formula; case; functional; remark; increase in Gibbs energy at 25 °C across the pair of points setting the barrier in ωB97M-V [kJ/mol]
reaction in water of the H2PO4⁻ anion with the silicon nitride model compound Si(NH2)2F-N(SiH3)2 to break the Si–N bond; 3 extra explicit H2O, [etchant] = 1 M, associative pathway; B3LYP-D4/C-PCM; "this method missed its lab check; probably overstates the barrier, as another protonated group would leave first; ωB97M-V's Si-N barriers are far below those from measured etch rates"; 42.2
reaction of H3O⁺(aq) with the GaN model cluster GaCl2(H2O)-NHGa(OH)2(H2O) that hydrolyzes the Ga–N bond; 3 additional explicit water molecules, 1 M etchant, hydrolysis; B3LYP-D4/C-PCM; "this method missed its lab check; the metal has fewer neighbors than in many solids, so may react far more easily than its film; the metal may hold too few waters; ωB97M-V's barriers on metals are below measured ones; forms with a further bridge, which can be much lower, were left out"; 79.1
silicon nitride wet-etch step in which aqueous HF with H3PO4 breaks the Si-N bond of the model cluster Si(NHSiH3)2(NH2)-NHSiH3; associative route in 1 M pre-associated etchant with 3 extra explicit solvent waters; B3LYP-D4/C-PCM; "this method missed its lab check; ωB97M-V's Si-N barriers are far below those from measured etch rates"; 34.6
two-HF pathway for Si–N cleavage in the Si(CH3)3-NHSiH3 model of SiCN in aqueous solution; associative route in 1 M pre-associated etchant with 3 extra explicit solvent waters; B3LYP-D4/C-PCM; "this method missed its lab check; ωB97M-V's Si-N barriers are far below those from measured etch rates"; 42.3
Si(OH)F2-CH2SiH3 Si-C bond oxidation by the anion HO2⁻ in aqueous solution, cluster model of SiC or SiCO; microsolvated by 3 additional H2O, c(etchant) = 1 mol/L, oxidation in multiple steps; B3LYP-D4/C-PCM; "this method missed its lab check; B3LYP-D4 and ωB97M-V disagree, so the saddle may be misplaced"; 88.4
aqueous cleavage of the Si-Sb bond of SiH2(OH)-SbH2 (a cluster model of antimony-doped silicon) by HF2⁻ with NH4⁺; associative route in 1 M pre-associated etchant with 3 extra explicit solvent waters; B3LYP-D4/C-PCM; this method missed its lab check; 54.0
the aqueous cleavage of the Si-O bond of Si(OH)F2-OSiH3 (a cluster model of SiO2) by H3PO4; no further explicit waters, etchant at 1 mol/L, associative path; B3LYP-D4/C-PCM; this method missed its lab check; 55.8
reaction of H3PO4 with Si(OH)2F–OSi(OH)3 (model compound for SiO2) that cleaves the Si–O linkage in aqueous solution; without additional explicit water molecules, etchant 1 mol L⁻¹, associative route; B3LYP-D4/C-PCM; this method missed its lab check; 62.4